Calculated properties

According to DFT-PBEsol, a 4-atom Pt cluster on hydroxylated monoclinic HfO₂(-111), with 2.3 terminal OH and 2.3 bridging OH per nm² (minimum-energy configuration found, non-reacted with the surface) (remark: the same calculation in r2SCAN+rVV10 missed its lab check; rests on an intact structure that is metastable against reacting with the surface) has a reaction energy for dissociation into adsorbed fragments of 2 and 2 atoms of 3.31 eV.